Formula; System; Functional; Remark; Result
Ir5 cluster adsorbed on monolayer MoS₂; unreacted with the surface; rev-vdW-DF2; "the same calculation in r2SCAN+rVV10 missed its lab check; the program warned about an electronic state; the flat form isn't level"; energy of the heaped or upright form less the flat-lying form -1.35 eV
β-Si₃N₄; substitutional In on the Si site (In_Si), defect charge -3, off-center In resembling an interstitial next to a vacancy, scattering by free carriers excluded, mean over crystal directions; r²SCAN + T-matrix and Boltzmann transport; "this method missed its lab check on dopants that give free carriers; the defect's scattering is probably a little low; rough, as it's largely extrapolated to long waves; this method makes the pure crystal's conductivity far too high"; κL at 300 K with 1 × 10²¹ defects/cm³ 19.9 W m-1 K-1